Task: estimate the r²SCAN+rVV10 result for La4N2Te2Se (C2/m).
Answer: elastic constant (C44) 17.0 GPa, elastic constant (C55) 20.8 GPa, elastic constant (C66) 40.4 GPa, elastic constant (C15) -0.9 GPa, elastic constant (C25) -5.7 GPa and elastic constant (C35) 4.8 GPa